First-principles data

r²SCAN+U predicts that Li2MnP4O12 in Pnma has a mean Bader charge (Li) of 0.92 e, a mean Bader charge (Mn) of 1.65 e, a mean Bader charge (P) of 3.88 e and a mean Bader charge (O) of -1.59 e.
r²SCAN+rVV10 predicts that RbPdAuCl6 in Cm has a field gradient Vzz (Rb) of -1.24 ×10²¹ V/m², a field gradient's asymmetry (Rb) of 0.75, a quadrupole coupling size (Rb) of 4.01 MHz and a highest NQR line (Rb) of 2.19 MHz.
HSE06 gives Li8Sb2Se in Immm a calculated band gap of 1.28 eV.
r²SCAN+rVV10 gives C4H2BrIN2 in Pnma a mean Bader basin volume (C) of 8.9 Å³, a mean Bader basin volume (H) of 5.6 Å³, a mean Bader basin volume (N) of 15.7 Å³, a mean Bader basin volume (I) of 43.0 Å³ and a mean Bader basin volume (Br) of 35.7 Å³.